Computed values

| Compound | Space group | Method | Result |
|---|---|---|---|
| Ag6PaCl12 | R-3 | r²SCAN+rVV10 | Ag 4d partial density of states at the Fermi level per eV per Ag atom 0.70; Pa 6d partial density of states at the Fermi level per eV per Pa atom 0.048; Pa 5f partial density of states at the Fermi level per eV per Pa atom 0.11; Cl 3p partial density of states at the Fermi level per eV per Cl atom 0.36 |
| Cu2Cr3HfS8 | Pmna | r2SCAN | Cu 3d partial density of states at the Fermi level per eV per Cu atom 0.48; Cr 3d partial density of states at the Fermi level per eV per Cr atom 0.28; Hf 5d partial density of states at the Fermi level per eV per Hf atom 0.061; S 3p partial density of states at the Fermi level per eV per S atom 0.31 |
| Ag2MnInSe4 | I-4 | r²SCAN+rVV10 | Ag 4d partial density of states at the Fermi level per eV per Ag atom 0.25; Mn 3d partial density of states at the Fermi level per eV per Mn atom 0.37; In 5s partial density of states at the Fermi level per eV per In atom 0.008; In 5p partial density of states at the Fermi level per eV per In atom 0.034; Se 4p partial density of states at the Fermi level per eV per Se atom 0.54 |
| Mg14CuZn | P-6m2 | r2SCAN | Cu 3d partial density of states at the Fermi level per eV per Cu atom 0.059; Zn 3d partial density of states at the Fermi level per eV per Zn atom 0.004 |
| Sr3GaAlSn2 | Imm2 | r2SCAN | Sr 4d partial density of states at the Fermi level per eV per Sr atom 0.34; Ga 4s partial density of states at the Fermi level per eV per Ga atom 0.044; Ga 4p partial density of states at the Fermi level per eV per Ga atom 0.22; Al 3p partial density of states at the Fermi level per eV per Al atom 0.21; Sn 5s partial density of states at the Fermi level per eV per Sn atom 0.003; Sn 5p partial density of states at the Fermi level per eV per Sn atom 0.15 |
| CuAl | P21/m | r2SCAN | Cu 3d partial density of states at the Fermi level per eV per Cu atom 0.054; Al 3p partial density of states at the Fermi level per eV per Al atom 0.22 |
| Mg3Ag4Al2 | C2/m | r2SCAN | Ag 4d partial density of states at the Fermi level per eV per Ag atom 0.031; Al 3p partial density of states at the Fermi level per eV per Al atom 0.35 |
| Ba3In3Ga | C2/m | r2SCAN | Ba 5d partial density of states at the Fermi level per eV per Ba atom 0.44; In 5s partial density of states at the Fermi level per eV per In atom 0.026; In 5p partial density of states at the Fermi level per eV per In atom 0.52; Ga 4s partial density of states at the Fermi level per eV per Ga atom 0.012; Ga 4p partial density of states at the Fermi level per eV per Ga atom 0.27 |